DFT results

wurtzite-derived N4WZn3; G₀W₀@r2SCAN (with r2SCAN's spin-orbit coupling added); calculated minimum direct band gap (G0W0+SOC): 4.03 eV; calculated G₀W₀+SOC gap difference E_g(direct) − E_g(fundamental): 0.25 eV
Al2SeSi in I-42d; G₀W₀@r2SCAN (with r2SCAN's spin-orbit coupling added); calculated minimum direct band gap (G0W0+SOC): 2.20 eV; calculated G₀W₀+SOC gap difference E_g(direct) − E_g(fundamental): 0.16 eV
orthorhombic NaTaO3 in Pnma; G₀W₀@r2SCAN (with r2SCAN's spin-orbit coupling added); calculated minimum direct band gap (G0W0+SOC): 4.51 eV; calculated G₀W₀+SOC gap difference E_g(direct) − E_g(fundamental): 0.00 eV
Mg5SeS4 in I4/mmm; G₀W₀@r2SCAN (with r2SCAN's spin-orbit coupling added); calculated minimum direct band gap (G0W0+SOC): 4.54 eV; calculated G₀W₀+SOC gap difference E_g(direct) − E_g(fundamental): 0.15 eV
MgZn2Te3 in Cc; G₀W₀@r2SCAN (with r2SCAN's spin-orbit coupling added); calculated minimum direct band gap (G0W0+SOC): 2.74 eV; calculated G₀W₀+SOC gap difference E_g(direct) − E_g(fundamental): 0.00 eV
Ga2Te3 in Cc; G₀W₀@r2SCAN (with r2SCAN's spin-orbit coupling added); calculated minimum direct band gap (G0W0+SOC): 1.57 eV; calculated G₀W₀+SOC gap difference E_g(direct) − E_g(fundamental): 0.14 eV
ordered ZnTe0.5Se0.5 in R3m; G₀W₀@r2SCAN (with r2SCAN's spin-orbit coupling added); calculated minimum direct band gap (G0W0+SOC): 1.63 eV; calculated G₀W₀+SOC gap difference E_g(direct) − E_g(fundamental): 0.00 eV
ordered Mg0.5Cd0.5TiO3 in R3; G₀W₀@r2SCAN (with r2SCAN's spin-orbit coupling added); calculated minimum direct band gap (G0W0+SOC): 5.42 eV; calculated G₀W₀+SOC gap difference E_g(direct) − E_g(fundamental): 0.17 eV